Calculated properties

amorphous form of InGaZnO4, In atom (neighbours O at 2.09, 2.17, 2.19, 2.20, 2.33 and 2.60 Å; nearest metal Ga at 3.13 Å; 4.62 Å from the defect) at an O vacancy (charge +1; the missing O was bonded to 1 In, 1 Ga and 2 Zn; nearest metals Ga at 1.8 Å, Zn at 2.1 Å, Zn at 2.1 Å, In at 2.7 Å and In at 3.2 Å) by LAK on r2SCAN geometries (remark: a learned potential made the glass; this form is never the stable one in HSE06) -> l = 0 component of the spin population in the atom's PAW augmentation sphere 0.001 electrons, p-orbital spin population in the atom's PAW sphere 0.001 electrons, d-orbital spin population in the atom's PAW sphere 0.000 electrons